Simulation summary

reaction NiCp2(g) + 43/4 O2(g) → Ni(s) + 10 CO2(g) + 7/2 H2(g) + 3/2 H2O(g) by RPBE//rev-vdW-DF2 (remark: this method missed its lab check, putting depositions too far uphill) => reaction energy (electronic) -44.52 eV, reaction free energy at 200 °C with each gas at 1 bar -46.30 eV, reaction free energy at 300 °C with each gas at 1 bar -46.61 eV, reaction free energy at 400 °C with each gas at 1 bar -46.95 eV
O vacancy with 2 N in place of 2 O beside it near the interface of amorphous Al2O3 on β-Ga2O3(-201), 1.1 Å into the β-Ga2O3 from interface 1 by hybrid DFT (HSE06) (remark: one site in one model; the defect moves or rebonds away from this site) => integrated spin density in charge state +1 1 μ_B, Hirshfeld spin moment of the N atom carrying the most spin, charge state +1 0.77 μ_B
TiN(111) with a complete NH monolayer at the would-be N positions, surface N atom (bonded to H and 3 Ti, and to Al of the adsorbate; donating an H bond to N; 0.2 Å above the adsorbate-free surface's top heavy atom) beside intact adsorbed AlMe3, coverage 1.08 per nm² by PBEsol ΔSCF on r2SCAN+rVV10 geometries (remark: its lab check passed, but had no case like this; an idealized termination) => N 1s binding energy (referenced to the Fermi level, calibrated to one measured line) 397.05 eV, ΔBE(N 1s) vs. the substrate peak -0.39 eV
clean AlN(10$\bar{1}$0) slab, N atom (bonded to N, and to N of the surface) of intact adsorbed N2O, coverage 1.08 per nm² by r2SCAN+rVV10 => length of the N–N bond 1.25 angstrom, N–N bond length to the surface 1.44 angstrom, height relative to the topmost heavy atom of the surface before adsorption 1.2 angstrom
WOCl4 adsorbed on Si-terminated tetragonal WSi2(112) precovered with 5.6 I per nm², 1.24 nm² cell by rev-vdW-DF2 (remark: this method missed its lab check on clean surfaces; the surface itself rearranges; the layer rearranges into a higher form than its reference, and a lower one may exist; an adsorbed state may be short-lived; the layer has a lower arrangement that the search missed; may include a further rebuilding of the surface; the clean surface was searched harder than the layer; it binds differently on the clean surface) => change in E$_{ads}$ with respect to the pristine surface (positive = less strongly bound) 1.61 eV
A-lanthanum(III) oxide, Ge substitutional on La, charge -3, atom: O with 3 La at 2.28 to 2.33 Å, 2.5 Å from the defect by r2SCAN ΔSCF (remark: such values missed their lab check) => O 1s BE shift referenced to the same crystallographic site in the pristine host -0.77 eV, O 1s XPS chemical shift vs. the mean of all oxygen sites in the defect-free crystal -0.64 eV, initial-state O 1s binding-energy shift with respect to the corresponding site in the pristine crystal -0.68 eV, final-state contribution to the O 1s core-level shift relative to the same site in the perfect crystal -0.09 eV
α-cristobalite SiO2(101) with 4.9 NH2 per nm², etch step (*O)3SiF + HF(g) + HF(g) → (*O)2SiF2 + *OH + HF(g) (HF breaking the Si-O back bond, with a second HF as the proton's relay), 1.63 nm² cell by rev-vdW-DF2//r2SCAN+rVV10 (remark: not checked against measurements; a better way to the gas may need less; the surface is metastable, as it has a lower form) => E$_{des}$ of the gaseous product 0.57 eV
Mn segregant at the O-terminated Cu(111)/SiO$_2$(0001) coincidence interface (SiO$_2$ as α-quartz), substituting on the most open Cu site, one solute atom per 0.66 nm², matched at 4:1 surface cells, rotated by 0°, SiO2 strained by 2.8% and 2.8% by DFT (r2SCAN) (remark: not checked against measurements; an idealized interface, with no sites tried inside the SiO2; the solute relaxes over 1 Å off that site) => energy of the segregated solute minus that of the solute on a substitutional site in bulk Cu -1.38 eV
HfS$_2$ (hafnium disulphide) (P$\bar{3}$m1), 1T polytype, in tension along [2-1-10], other stresses relaxed by optB88-vdW (remark: past the first instability in r2SCAN+rVV10) => true tensile stress at 15% strain 14.1 GPa, true tensile stress at 17.5% strain 15.7 GPa, true tensile stress at 20% strain 17.0 GPa, true tensile stress at 22.5% strain 18.1 GPa, true tensile stress at 23.8% strain 18.5 GPa, true tensile stress at 24.6% strain 18.6 GPa
amorphous phase of In-Ga-Zn-O with 3:1:1 cation stoichiometry, O atom (bonded to 4 In at 2.11 to 2.61 Å), defect-free, quenched sample 7 by LAK on r2SCAN geometries (remark: such values missed their lab check; a learned potential made the glass) => ¹⁷O quadrupolar coupling constant C_Q 3.79 MHz
bilayer of GaSe-type GaInS2 (S-In-Ga-S from the bottom) on PtSe2 in AbC BaaB stacking, sites lettered from the bottom, anions in capitals, strained to a common lattice by rev-vdW-DF2 (remark: not checked against measurements) => computed electronic band gap 1.08 eV
uncovered GaAs(110) surface, reaction MeOH → OMe* + H* (dissociative adsorption), 1.35 nm² cell by RPBE//r2SCAN+rVV10 (remark: r2SCAN+rVV10 missed its lab check on barriers) => activation energy with respect to the adsorbed reactant 1.38 eV, transition state energy with respect to the isolated reactants 1.07 eV, reverse activation energy 0.51 eV
VSi$_2$ (vanadium disilicide) (P6$_2$22), N bound to the V vacancy by DFT (r2SCAN) (remark: not checked against measurements) => log₁₀(N$_{vac}$/N$_{host}$) for a trapped N fraction of 0.5 at T = 100 °C -11.1, log₁₀(N$_{vac}$/N$_{host}$) for a trapped N fraction of 0.5 at T = 400 °C -6.6, log₁₀(N$_{vac}$/N$_{host}$) for a trapped N fraction of 0.5 at T = 800 °C -4.6
solution-phase oxidation by HO$_2$⁻ of the Si–Ge linkage in Si(GeH$_3$)(SiH$_3$)(OH)–GeH$_3$ (a cluster mimicking SiGe, with water as solvent), 3 further explicit waters, etchant at 1 mol/L, multistep oxidation by ωB97M-V/C-PCM//B3LYP-D4 (remark: this method missed its lab check; ωB97M-V's barriers for Ge and SiGe are far above those from measured etch rates) => effective activation Gibbs energy at 25 °C (maximum rise above the lowest preceding minimum, reactants included) 31.1 kJ/mol, log10(k$_{Eyring}$/s⁻¹) per bond at 25 °C with 1 mol/L etchant 7.3
sapphire (aluminium oxide), Zn substitutional on Al adjacent to an Al-site vacancy, charge -1, spin 3/2, about C1 symmetry, nucleus: O with 3 Al at 1.87 to 1.93 Å, 3.26 Å from the atom with the most spin by PBEsol on HSE06 geometries (remark: the ground state is unsure) => ¹⁷O hyperfine coupling (A$_{xx}$ + A$_{yy}$ + A$_{zz}$)/3 -8.92 MHz, electron–nuclear dipolar coupling constant T for ¹⁷O (A∥ = A$_{iso}$ + 2T) -29.5 MHz, ¹⁷O quadrupolar coupling constant C$_Q$ -8.33 MHz, N↑ − N↓ in the atom's Voronoi cell 0.573 electrons
amorphous phase of In-Ga-Zn-O with 1:3:6 cation stoichiometry, In atom (bonded to 5 O; 2.45 Å from the defect) at an O vacancy (charge +2; the missing O was bonded to 1 In and 3 Zn; nearest metals Zn at 2.0 Å, Zn at 2.0 Å, In at 2.4 Å, Zn at 2.5 Å and Zn at 2.9 Å) by DFT (r2SCAN) (remark: such values missed their lab check, which had only other elements; a learned potential made the glass) => ¹¹⁵In quadrupole coupling C_Q (eQV_zz/h) -189 MHz, asymmetry parameter η of the electric field gradient tensor 0.65